Simulation summary

Crystal	Symmetry	Case	Theory	Result
monoclinic Ag2 Cd1 O4 Pb1	No. 10	on the lattice of Na2CdPbO4	DFT-r2SCAN	mean distance to the nearest neighbour 2.267 Å; mean distance from the Ag site to its 6 nearest neighbours 2.472 Å
monoclinic Hf1 S3	No. 11	+3% uniaxial strain along [100], other dimensions held	HSE06+D3	mean distance to the nearest neighbour 2.310 Å; shortest distance from S to its first shell of neighbours 2.057 Å; longest distance from S to its first shell of neighbours 2.756 Å
tetragonal Pb1 Sc2	No. 129	on the lattice of Sc2Sb	DFT-r2SCAN	mean distance to the nearest neighbour 2.971 Å; mean distance from the Pb site to its 9 nearest neighbours 3.032 Å
tetragonal Al8 Ta1	No. 139	on the lattice of CrAl8	DFT-PBEsol	mean distance to the nearest neighbour 2.777 Å; mean distance from the Ta site to its 12 nearest neighbours 2.783 Å
SrZrSb	I4/mmm	+3.6% biaxial strain in the (001) plane, other dimensions held	DFT-r2SCAN	mean distance to the nearest neighbour 3.218 Å; shortest distance from Sb to its first shell of neighbours 3.120 Å; longest distance from Sb to its first shell of neighbours 3.788 Å
CsICl6	R-3	-4.5% biaxial strain in the (0001) plane, other dimensions held	DFT-HSE06	mean distance to the nearest neighbour 2.618 Å; shortest distance from Cl to its first shell of neighbours 2.465 Å; longest distance from Cl to its first shell of neighbours 2.465 Å
orthorhombic Co1 Cu3 Pt2	No. 47	+1.5% biaxial strain in the (001) plane, other dimensions held	DFT-PBEsol	mean distance to the nearest neighbour 2.572 Å; shortest distance from Cu to its first shell of neighbours 2.507 Å; longest distance from Cu to its first shell of neighbours 2.716 Å
tetragonal Hf3 Mn1 Pd12	No. 123	+4.5% shear strain between [001] and [110]	DFT-r2SCAN	mean distance to the nearest neighbour 2.737 Å; shortest distance from Hf to its first shell of neighbours 2.707 Å; longest distance from Hf to its first shell of neighbours 2.917 Å
trigonal Al4 In2 P1 Sb5	No. 156	on the lattice of In2Ga4PSb5	DFT-r2SCAN	mean distance to the nearest neighbour 2.647 Å; mean distance from the Al site to its 4 nearest neighbours 2.651 Å
tetragonal Mg2 O3 Zn1	No. 139	+1% biaxial strain in the (100) plane, other dimensions held	DFT-PBEsol	mean distance to the nearest neighbour 2.124 Å; shortest distance from Mg to its first shell of neighbours 2.119 Å; longest distance from Mg to its first shell of neighbours 2.131 Å
La3Y2LuO9	P3m1	-2.25% biaxial strain in the (10-10) plane, other dimensions held	DFT-r2SCAN	mean distance to the nearest neighbour 2.299 Å; shortest distance from Y to its first shell of neighbours 2.221 Å
tetragonal F6 K2 La1 Na1	No. 87	+1.5% biaxial strain in the (001) plane, other dimensions held	DFT-HSE06	mean distance to the nearest neighbour 2.401 Å; shortest distance from K to its first shell of neighbours 2.793 Å; longest distance from K to its first shell of neighbours 2.793 Å